Computed values

DFT (PBEsol) run on planar-constrained hexagonal h-GaN with 8.33% of the cations replaced by Zn and 8.33% by Ti, lattice-matched in plane to wurtzite (0001), biaxially strained by +2%, one SQS supercell (Ga40Zn4Ti4N48) (remark: not checked against measurements) finished: lattice constant a = 3.263 Å, lattice constant c = 4.813 Å
HSE06 ΔSCF on r²SCAN+rVV10 geometries run on amorphous SiO2 terminated with 2.1 OSiMe3 and 2.1 OH per nm², O atom (in C11H20O2; bonded to C, and to Si of the surface; accepting an H bond from O) of reacted 2,2,6,6-tetramethyl-3,5-heptanedione (enol) (turned into C12H23O2 (with CH3 from the slab, on Si)), adsorbate coverage of 0.69 per nm² (remark: not checked against measurements; one small patch, and a learned potential made the glass; the surface is metastable, as it has a lower form; other products may be lower) finished: core-level O 1s binding-energy shift (relative to O bonded to C in gaseous Hthd) = -0.44 eV
DFT (PBEsol) run on hcp Ru (10-13)[1-210] symmetric tilt grain boundary containing S, A = 0.67 nm² per solute (remark: only its sign in r2SCAN was checked against measurements) finished: change in ideal work of separation per segregant atom, Rice-Wang thermodynamic model, segregant remaining at its as-fractured site (negative if embrittling) = -2.34 eV
r²SCAN ΔSCF on r²SCAN+rVV10 geometries run on amorphous InGaZnO4 with 6.9 OH per nm², surface O atom (bonded to H and In; accepting an H bond from F; 0.2 Å above the adsorbate-free surface's top heavy atom) beside intact adsorbed HF, coverage 0.86 per nm² (remark: its lab check passed, but had no case like this; one small patch, and a learned potential made the glass; the surface is metastable, as it has a lower form; at best metastable, as a reacted form is lower; a bond of the surface opens) finished: O 1s binding energy (referenced to the vacuum level of the adsorbate-free surface, calibrated to one measured line) = 536.41 eV, O 1s binding energy shift relative to the substrate peak = 1.87 eV, initial-state contribution to the O 1s core-level shift relative to the substrate peak = 0.35 eV, O 1s core-level shift from the substrate line (final-state part only) = 1.52 eV
PBEsol at r²SCAN's lattice run on alpha-aluminum(III) oxide (R-3c, No. 167), carbon-on-aluminum substitution next to a chlorine-on-oxygen substitution (C_Al–Cl_O), charge 0, C1 symmetry, local vibrational mode: the 2nd highest of 2, an asymmetric O-C-O stretch (remark: its lab check passed, but had no case like this) finished: harmonic vibrational frequency = 953 1/cm
ωB97M-V/SMD//B3LYP-D4 run on aqueous cleavage of the Ge-O bond of Ge(GeH3)3-OH (a cluster model of germanium) by OH⁻, associative attack at 1 molar etchant, with 3 more water molecules included explicitly (remark: this method missed its lab check; rough, as its top isn't a saddle) finished: Δ‡G at 25 °C (greatest increase from the reactants or any preceding local minimum) = 36.6 kJ/mol, log10 of the pseudo-first-order Eyring rate constant per bond in s⁻¹ at 25 °C and 1 mol/L etchant = 6.4, log10 of the bimolecular Eyring rate constant per bond (L mol⁻¹ s⁻¹, 25 °C, dilute limit) = 6.4
r²SCAN+rVV10 run on antipolar Pbca phase of HfO2 with Y and V substituted on 3.12% and 3.12% of the cation sites, respectively, stress-free, Hf30YVO64 SQS supercell, one configuration finished: average Bader charge of Y = 2.25 e, average Bader charge of Hf = 2.73 e, average Bader charge of V = 2.34 e, average Bader charge of O = -1.35 e
r²SCAN on r²SCAN+rVV10 geometries run on pristine Pd(111), Br atom (bonded to 3 Pd of the surface) of reacted HBr (split into Br (on Pd) and H (on Pd)), adsorbate coverage of 0.95 per nm² (remark: other products may be lower) finished: Q_Bader of Br (ground state) = -0.25 e, Bader charge on Br in the core-hole state, including the charge of the hole = 0.08 e, change in adsorbate Bader electron population from the ground state to the core-hole state (overestimates electron transfer) = 0.67
r2SCAN meta-GGA run on monoclinic zirconium(IV) oxide, tungsten-on-zirconium substitution (W_Zr) (remark: the spin is unsure) finished: no. of unpaired e⁻ (charge -3) = 1
harmonic transition-state theory on RPBE//rev-vdW-DF2 run on dissociation of adsorbed CHC(O)CHCO into adsorbed CC(O)CHCO and H on Rh(100) finished: lg(k_fwd/s⁻¹) at 200 °C = 9.3, lg(k_fwd/s⁻¹) at 300 °C = 10.1, lg(k_fwd/s⁻¹) at 400 °C = 10.7, log10 of the reverse rate coefficient in s⁻¹ per surface site at 300 °C, for unit coverages of the reacting species = 7.1
RPBE on rescaled r²SCAN geometries run on osmium (P6_3/mmc, No. 194), isolated 1.08 nm thick (0001) slab, 5 atomic layers thick, top surface covered by an ordered chlorine overlayer at 7.7 atoms nm⁻², T = 300 K, current ∥ [1-100] (remark: not checked against measurements; the adsorbed atoms are so close that they probably repel and overlap) finished: conductance per unit width in the ballistic limit = 17.0 G₀/nm, ballistic conductance per unit cross-sectional area = 1.21 ×10¹⁵ S/m², ballistic G/A as a fraction of the bulk value = 1.08, relative conductivity σ/σ_bulk (constant-τ approximation, same τ for both) = 0.755, G_bal/G_bal,clean along the same crystal direction = 0.784
r²SCAN + T-matrix and Boltzmann transport run on diamond-cubic Ge (Fd-3m), Na on Ge's site, charge -3, Na relaxed off the site, like an interstitial beside a vacancy, no free-carrier scattering, 1e20 defects/cm³ (remark: this method missed its lab check on dopants that give free carriers; rough, as an atom is too loosely held to be harmonic) finished: average inverse relaxation time for phonon-defect scattering at 0.5 THz (mass term only) = 0.0050 ns⁻¹, average inverse relaxation time for phonon-defect scattering at 1 THz (mass term only) = 0.083 ns⁻¹, average inverse relaxation time for phonon-defect scattering at 1.5 THz (mass term only) = 0.48 ns⁻¹, average inverse relaxation time for phonon-defect scattering at 2 THz (mass term only) = 3.0 ns⁻¹, average inverse relaxation time for phonon-defect scattering at 3 THz (mass term only) = 19 ns⁻¹, average inverse relaxation time for phonon-defect scattering at 4 THz (mass term only) = 23 ns⁻¹